First-principles data

crystal & symmetry & system & theory & remark & result \\
\hline
N1 Ta1 & P-6m2, no. 187 & cleavage through a sheet of Pd on Ta sites in the (10-10) plane, WC-type structure, 2.95 Pd per nm² or 1 per 4 primitive cells of the plane, charge-neutral cell, cleaved between atomic planes 1.70 Å apart into N- and Ta-terminated sides, with Pd on the relaxed Ta-terminated side & r2SCAN & r2SCAN probably overstates the clean faces' magnetism & q_Bader(Pd) -0.49 e; closest Pd-N contact 2.122 Å; vertical position of Pd with respect to the outermost host atom (positive outward) -1.40 Å \\
an extra Pd atom in amorphous Si3N4 & - & charge 0, mean over cells & r2SCAN & a learned potential made the glass & Bader charge of Pd at the highest-energy point of the migration path -0.19 e; M_tot at the migration TS 0.0 μB; minimum Pd–neighbour separation at the saddle point of the migration path 2.13 Å; elastic strain energy of the glass network at the migration transition state 1.85 eV \\
Si2 Zr1 & Cmcm, no. 63 & substitutional Pd impurity at the Si site (Pd_Si), lowest-energy inequivalent site & r2SCAN & - & q_Bader(Pd) -0.83 e; μ(Pd) 0 μB; relaxation volume 1.3 Å3; closest Pd-Si contact 2.54 Å; closest Pd-Zr contact 2.89 Å \\
bare Pd(111) & - & surface Pd atom (bonded to 9 Pd, and to C of the adsorbate; 0.2 Å above the adsorbate-free surface's top heavy atom) beside the adsorbed product of the step AlMe3 → AlMe2* + Me*, coverage 0.95 per nm² & r2SCAN on r2SCAN+rVV10 geometries & the product may have lower forms & ground-state partial charge on Pd from Bader analysis 0.07 e; net Bader charge of the core-ionized palladium atom, core-hole charge included 0.21 e \\
Al1 Os1 & Pm-3m, no. 221 & substitutional Pd impurity at the Os site (Pd_Os) & r2SCAN & - & q_Bader(Pd) -1.41 e; μ(Pd) 0 μB; relaxation volume 0.9 Å3; closest Pd-Al contact 2.63 Å; closest Pd-Os contact 3.00 Å \\
Si2 Ta1 & P6222, no. 180 & substitutional Pd impurity at the Si site (Pd_Si) & r2SCAN & - & q_Bader(Pd) -0.85 e; μ(Pd) 0 μB; relaxation volume 5.3 Å3; closest Pd-Si contact 2.52 Å; closest Pd-Ta contact 2.70 Å \\
Re & P63/mmc & Pd on Re's site & r2SCAN & - & q_Bader(Pd) -0.52 e; μ(Pd) 0 μB; relaxation volume -0.6 Å3; closest Pd-Re contact 2.74 Å \\
C1 W1 & P-6m2, no. 187 & interstitial Pd diffusion & r2SCAN & - & Bader charge of Pd in the lowest-energy configuration -0.59 e; Pd magnetic moment in the lowest-energy configuration 0 μB; relaxation volume Ω_rel of the lowest-energy state 21.7 Å3; shortest Pd–C interatomic distance in the most stable configuration 1.93 Å; shortest Pd–W interatomic distance in the most stable configuration 2.40 Å \\